With DD-r2SCAN, we obtain for interstitial Ag in α-Al2O3 (space group R-3c) (net spin 2 μB at charge +3 and 1 μB at charge +2) (remark: the same atoms are lower as another defect; such values missed their lab check) an emission width at 0 K (electron capture at charge +3) of 0.77 eV.
With HSE, we obtain for S on C's site next to a vacancy of Si in 4H-SiC (space group P63mc) (on the hexagonal site of C and the quasi-cubic site of Si, net spin 2 μB at charge 0 and 1 μB at charge -1) (remark: the spin is unsure; such values missed their lab check) an emission width at 0 K (electron capture at charge 0) of 0.29 eV and an emission width at 0 K (hole capture at charge -1) of 0.35 eV.